Calculations on monoclinic As2 Pt1 Te3 Y6 (C2/m) with r²SCAN+rVV10 yield an occupied As 4p band center relative to the Fermi level of -3.12 eV, a number of 5s electrons per tellurium atom in filled states of 1.6, an occupied Te 5s band center relative to the Fermi level of -12.28 eV, a number of 5p electrons per tellurium atom in filled states of 4.6 and an occupied Te 5p band center relative to the Fermi level of -3.89 eV.
With r²SCAN+rVV10, we obtain for monoclinic La5 Te7 (C2/m) an occupied Te 5p band center relative to the Fermi level of -3.23 eV.
With r²SCAN+rVV10, we obtain for orthorhombic Sn1 Te3 (Cmcm) an occupied Te 5p band center relative to the Fermi level of -2.92 eV.
With r2SCAN, we obtain for tetragonal Ge1 Sc1 Te1 (P4/nmm) an occupied Te 5s band center relative to the Fermi level of -11.23 eV, a number of 5p electrons per tellurium atom in filled states of 4.5 and an occupied Te 5p band center relative to the Fermi level of -2.85 eV.
Calculations on rhombohedral Cs3 S8 Sn1 U3 (R-3m) with r²SCAN+rVV10 yield an occupied Sn 5s band center relative to the Fermi level of -5.47 eV, a number of 5p electrons per tin atom in filled states of 1.6, a number of 3p electrons per sulfur atom in filled states of 4.6 and an occupied S 3p band center relative to the Fermi level of -3.36 eV.
Calculations on orthorhombic Ce2 Li1 Ni1 S5 (Cmc2_1) with r2SCAN yield an occupied S 3p band center relative to the Fermi level of -2.82 eV.
With r2SCAN, we obtain for trigonal As2 Ce1 Mg1 Ni2 (P-3m1) an occupied As 4s band center relative to the Fermi level of -11.73 eV, a number of 4p electrons per arsenic atom in filled states of 4.0 and an occupied As 4p band center relative to the Fermi level of -3.96 eV.
Calculations on tetragonal Cu3 Sb1 Se4 (I-42m) with r2SCAN yield an occupied Se 4p band center relative to the Fermi level of -3.86 eV.
Calculations on monoclinic As2 La4 Se1 Sn1 (P2/m) with r²SCAN+rVV10 yield an occupied Sn 5p band center relative to the Fermi level of -0.92 eV, a number of 4s electrons per arsenic atom in filled states of 1.5, an occupied As 4s band center relative to the Fermi level of -10.08 eV, a number of 4p electrons per arsenic atom in filled states of 3.8, an occupied As 4p band center relative to the Fermi level of -2.13 eV and a number of 4p electrons per selenium atom in filled states of 4.6.
Calculations on Cu2Cr3TaS8 (Pm) with r2SCAN yield an occupied S 3p band center relative to the Fermi level of -3.85 eV.
Calculations on tetragonal Cu2 Ga1 Mg1 S4 (I-42m) with r2SCAN yield an occupied S 3p band center relative to the Fermi level of -3.31 eV.
Calculations on monoclinic Ac2 Bi4 La1 Th1 (P2/m) with r²SCAN+rVV10 yield an occupied Bi 6p band center relative to the Fermi level of -2.44 eV.
With r2SCAN, we obtain for hexagonal C2 Cu1 Sb1 Sc4 (P-6m2) an occupied Sb 5s band center relative to the Fermi level of -9.65 eV, a number of 5p electrons per antimony atom in filled states of 3.6 and an occupied Sb 5p band center relative to the Fermi level of -3.17 eV.
With r²SCAN+rVV10, we obtain for La5AsS5 (C2/m) an occupied As 4p band center relative to the Fermi level of -2.70 eV, a number of 3p electrons per sulfur atom in filled states of 4.6 and an occupied S 3p band center relative to the Fermi level of -3.88 eV.
With r2SCAN, we obtain for LaCo2C2 (I4/mmm) an occupied C 2p band center relative to the Fermi level of -4.73 eV.
Calculations on monoclinic Li2 Te3 U1 (C2/m) with r²SCAN+rVV10 yield an occupied Te 5p band center relative to the Fermi level of -2.25 eV.
With r²SCAN+rVV10, we obtain for Ba2La3Se6 (C2/m) an occupied Se 4p band center relative to the Fermi level of -3.73 eV.
Calculations on tetragonal As1 Sn5 Te4 (I4/mmm) with r²SCAN+rVV10 yield an occupied As 4p band center relative to the Fermi level of -2.52 eV, a number of 5s electrons per tellurium atom in filled states of 1.8, an occupied Te 5s band center relative to the Fermi level of -11.45 eV, a number of 5p electrons per tellurium atom in filled states of 4.3 and an occupied Te 5p band center relative to the Fermi level of -3.03 eV.
Calculations on orthorhombic Ba2 Cu1 S5 Ta1 (Cmc2_1) with r2SCAN yield an occupied S 3p band center relative to the Fermi level of -2.81 eV.
Calculations on trigonal Br9 Cd2 Cs3 Pu1 (P-3m1) with r²SCAN+U yield an occupied Pu 5f band center relative to the Fermi level of -1.38 eV, a number of 4p electrons per bromine atom in filled states of 5.6 and an occupied Br 4p band center relative to the Fermi level of -4.31 eV.
With r2SCAN, we obtain for monoclinic S4 Sn1 Ti2 (C2/m) an occupied S 3p band center relative to the Fermi level of -4.02 eV.
Calculations on monoclinic Ge2 P1 Te3 Y6 (C2/m) with r²SCAN+rVV10 yield an occupied P 3p band center relative to the Fermi level of -3.19 eV, a number of 5s electrons per tellurium atom in filled states of 1.6, an occupied Te 5s band center relative to the Fermi level of -12.20 eV, a number of 5p electrons per tellurium atom in filled states of 4.6 and an occupied Te 5p band center relative to the Fermi level of -3.84 eV.
Calculations on orthorhombic Cu1 In1 S4 Ti1 (Imma) with r2SCAN yield an occupied Ti 3d band center relative to the Fermi level of -3.18 eV, a number of 3p electrons per sulfur atom in filled states of 4.7 and an occupied S 3p band center relative to the Fermi level of -3.33 eV.
With r²SCAN+rVV10, we obtain for monoclinic ordered Sn3PSe1.5S0.5 (C2/m) an occupied Se 4p band center relative to the Fermi level of -3.44 eV, a number of 3p electrons per sulfur atom in filled states of 4.6 and an occupied S 3p band center relative to the Fermi level of -3.77 eV.
Calculations on rhombohedral Hf2 Sb1 Se2 (R-3m) with r²SCAN+rVV10 yield an occupied Se 4p band center relative to the Fermi level of -3.97 eV.
Calculations on tetragonal Sb4 Sn1 Sr2 (P-4m2) with r²SCAN+rVV10 yield an occupied Sb 5p band center relative to the Fermi level of -2.30 eV.
With r²SCAN+rVV10, we obtain for tetragonal Bi2 Cu1 La1 (P4/nmm) an occupied Bi 6s band center relative to the Fermi level of -11.04 eV, a number of 6p electrons per bismuth atom in filled states of 3.5 and an occupied Bi 6p band center relative to the Fermi level of -2.71 eV.
Calculations on monoclinic C3 Ga3 Hf2 Ti4 (C2/c) with r2SCAN yield an occupied Ga 4p band center relative to the Fermi level of -2.82 eV, a number of 2p electrons per carbon atom in filled states of 3.3 and an occupied C 2p band center relative to the Fermi level of -3.55 eV.